Q: What does r2SCAN meta-GGA give for the neutral point defect V(Au) in tetragonal Rh2AuIn (space group No. 123) (cell size N_atoms = 32)?
A: The mean outward shift of the defect site's first shell of neighbours is -0.047 Å and the largest shift of a host atom is 0.047 Å.